DFT results

According to PET-OMat-S (machine-learned potential), Cu2 Mg1 Nb1 (Fm$\bar{3}$m) has a longitudinal speed of sound in a polycrystal of 5.225 km/s, a transverse speed of sound in a polycrystal of 2.681 km/s and an elastic Debye temperature of 362.1 K.
According to PET-OMat-S (machine-learned potential), Au2 Gd1 Mg1 (Fm$\bar{3}$m) (lattice parameters set to GdAu$_{2}$Li values) has a longitudinal speed of sound in a polycrystal of 2.945 km/s, a transverse speed of sound in a polycrystal of 1.032 km/s and an elastic Debye temperature of 126.6 K.
According to MACE-MPA-0 (machine-learned potential), Co1 Ir1 Mg1 Sn1 (F$\bar{4}$3m) (lattice parameters set to MgRuIrSn values) has a longitudinal speed of sound in a polycrystal of 4.096 km/s, a transverse speed of sound in a polycrystal of 2.099 km/s and an elastic Debye temperature of 278.1 K.
At the r²SCAN level, Fe1 Ir1 Zn4 (C2/m) shows a longitudinal speed of sound in a polycrystal of 4.761 km/s, a transverse speed of sound in a polycrystal of 2.449 km/s and an elastic Debye temperature of 343.9 K.
According to rVV10, rock salt lanthanum nitride has a longitudinal speed of sound in a polycrystal of 5.656 km/s, a transverse speed of sound in a polycrystal of 3.202 km/s and an elastic Debye temperature of 396.9 K. Measurements on LaN (Fm-3m) find a Debye temperature of 300 K (B1, calorimetric, computed per mole of metal atoms, not per mole of all atoms, low-temperature specific heat).
According to MACE-MPA-0 (machine-learned potential), CrFe3Se4 (P-43m) has a longitudinal speed of sound in a polycrystal of 2.957 km/s, a transverse speed of sound in a polycrystal of 1.473 km/s and an elastic Debye temperature of 183.3 K.
At the GGA-PBEsol level, Ti3VC2P2 (P-6m2) (P-6m2 order with 20% unlike pairs) shows a longitudinal speed of sound in a polycrystal of 8.708 km/s, a transverse speed of sound in a polycrystal of 4.978 km/s and an elastic Debye temperature of 722.8 K.
At the r²SCAN level, MnCoPt2Ni2 (P2/m) shows a longitudinal speed of sound in a polycrystal of 4.763 km/s, a transverse speed of sound in a polycrystal of 2.480 km/s and an elastic Debye temperature of 352.1 K.
According to GGA-PBEsol, L12 Pd$_{3}$Sn (Pm$\bar{3}$m) has a longitudinal speed of sound in a polycrystal of 4.822 km/s, a transverse speed of sound in a polycrystal of 2.415 km/s and an elastic Debye temperature of 322.1 K.
At the MACE-MPA-0 (machine-learned potential) level, Co2 Rh1 (Fd$\bar{3}$m) shows a longitudinal speed of sound in a polycrystal of 5.953 km/s, a transverse speed of sound in a polycrystal of 3.044 km/s and an elastic Debye temperature of 440.7 K.
According to PET-OMat-S (machine-learned potential), antifluorite lithium sulfide (Fm$\bar{3}$m) has a longitudinal speed of sound in a polycrystal of 7.143 km/s, a transverse speed of sound in a polycrystal of 4.452 km/s and an elastic Debye temperature of 587.0 K.
At the MACE-MPA-0 (machine-learned potential) level, rock-salt GaP (Fm-3m) shows a longitudinal speed of sound in a polycrystal of 5.771 km/s, a transverse speed of sound in a polycrystal of 3.341 km/s and an elastic Debye temperature of 430.8 K. Experimentally, GaP (F-43m) has a longitudinal speed of sound of 6.32 km/s (298 K), a transverse speed of sound of 3.75 km/s and a Debye temperature of 446 K (300 K).
At the SOGGA level, Pb7 S8 Sn1 (Fm$\bar{3}$m) shows a longitudinal speed of sound in a polycrystal of 3.723 km/s, a transverse speed of sound in a polycrystal of 2.074 km/s and an elastic Debye temperature of 234.9 K.
At the MACE-MPA-0 (machine-learned potential) level, vacancy-ordered double perovskite cesium hexabromoplatinate shows a longitudinal speed of sound in a polycrystal of 1.920 km/s, a transverse speed of sound in a polycrystal of 1.098 km/s and an elastic Debye temperature of 108.1 K.
According to PET-OMat-S (machine-learned potential), Mg1 Nb1 Ni2 (Fm$\bar{3}$m) has a longitudinal speed of sound in a polycrystal of 5.636 km/s, a transverse speed of sound in a polycrystal of 2.850 km/s and an elastic Debye temperature of 393.1 K.
According to GFN1-xTB (tight binding), As3 Ga4 N1 (Pm$\bar{3}$m) has a longitudinal speed of sound in a polycrystal of 4.300 km/s, a transverse speed of sound in a polycrystal of 2.181 km/s and an elastic Debye temperature of 280.9 K.